Q: What does PBEsol give for Ti4Nb3Al9 [P4/mmm] (-1% biaxial strain in the (001) plane)?
A: The strain normal to the (001) plane is 0.885 %.

Q: What does PBE give for TaRu [P4/mmm] (-1% biaxial strain in the (001) plane)?
A: The strain normal to the (001) plane is 1.326 %.

Task: estimate the PBEsol result for Fe5Co4Ni [P4/mmm] (+1% biaxial strain in the (001) plane).
Answer: strain normal to the (001) plane -1.309 %

Task: estimate the PBE result for LaCeNiO4 [I4mm] (+1.5% biaxial strain in the (001) plane) (remark: doubtful).
Answer: strain normal to the (001) plane -1.483 %

Task: estimate the PBE result for ordered Sr0.5Ca0.5RuO3 [I-42m] (-2.4% biaxial strain in the (001) plane).
Answer: strain normal to the (001) plane 1.934 %

Q: What does PBEsol give for Ba2ZrTiO6 [P4/mmm] (-1.5% biaxial strain in the (001) plane)?
A: The strain normal to the (001) plane is 0.918 %.

Q: What does PBEsol give for LiLaSb2 [P4/nmm] (-2.25% biaxial strain in the (001) plane)?
A: The strain normal to the (001) plane is 2.989 %.

Task: estimate the PBEsol result for Mn3AgN [P-4m2] (+1% biaxial strain in the (001) plane).
Answer: strain normal to the (001) plane -0.566 %

Task: estimate the PBEsol result for ordered Ge0.5Si2.5N4 [I-4] (-0.8% biaxial strain in the (001) plane).
Answer: strain normal to the (001) plane 0.896 %

Task: estimate the r2SCAN result for In2AlSb3 [I-4m2] (+1% biaxial strain in the (001) plane).
Answer: strain normal to the (001) plane -1.044 %

Q: What does PBEsol give for CuGaCd [Pmmm] (-0.75% biaxial strain in the (001) plane) (remark: doubtful)?
A: The strain normal to the (001) plane is 0.626 %.

Q: What does PBE give for WN [I4/mmm] (+2.4% biaxial strain in the (001) plane)?
A: The strain normal to the (001) plane is -3.296 %.